Simulation summary

Q: What does r2SCAN with HSE06 band edges give for a V_Mg center in B1 magnesium sulfide?
A: The trap level Et − Ev (+2/+3) is 0.02 eV, the trap depth Ec − Et (+2/+3) is 3.79 eV, the trap level Et − Ev (-1/+2) is 0.68 eV, the trap depth Ec − Et (-1/+2) is 3.13 eV, the trap level Et − Ev (-2/-1) is 1.02 eV and the trap depth Ec − Et (-2/-1) is 2.79 eV.